Simulation summary

Q: What does WC give for Hf₃TaPd₂ (P4mm)?
A: The theoretical band gap Eg is 0.00 eV.

Task: estimate the HSE06 hybrid DFT result for Li2LaInO4 (I-42m).
Answer: theoretical band gap Eg 4.70 eV

Q: What does HSE06 hybrid DFT give for Mo₂Ag₂Cu (I4mm) (at 4 GPa)?
A: The theoretical band gap Eg is 0.00 eV.

Q: What does r²SCAN0 give for SnGe3O8 (Immm)?
A: The theoretical band gap Eg is 4.91 eV.

Task: estimate the WC result for Ba₂LaAu (P4/mmm).
Answer: theoretical band gap Eg 0.00 eV

Q: What does DFT (PBEsol) give for BeCd₄S₂Te₃ (R3m) (remark: doubtful: the gap is so narrow that the bands may be crossed or inverted)?
A: The theoretical band gap Eg is 0.07 eV.

Q: What does r2SCAN meta-GGA give for TiCu₂Al (Fm-3m) (+1.6% biaxial strain in the (001) plane, other dimensions held)?
A: The theoretical band gap Eg is 0.00 eV.

Q: What does rVV10 give for I₈BrCl₃ (P1) (-2.25% biaxial strain in the (100) plane, other dimensions held)?
A: The theoretical band gap Eg is 1.11 eV.

Q: What does HSE06 hybrid DFT give for GaAl4N5 (I4/m)?
A: The theoretical band gap Eg is 4.81 eV.

Q: What does DD-r²SCANH give for MgNiO₂ (Pmmm)?
A: The theoretical band gap Eg is 3.81 eV.

Q: What does HSE06 hybrid DFT give for BaSnN (P42/mmc)?
A: The theoretical band gap Eg is 0.00 eV.

Q: What does DFT (PBEsol) give for KLi₂PS₄ (I-42m) (on the lattice of KLi2AsS4)?
A: The theoretical band gap Eg is 2.31 eV.